First-principles data

Li2TaNbO6 (R3), at 12 GPa | GGA-PBEsol | (V − V_0)/V_0 -10.41 %
Cd5S2Se2Te (I-4m2), at 1 GPa | GGA-PBEsol | (V − V_0)/V_0 -1.792 %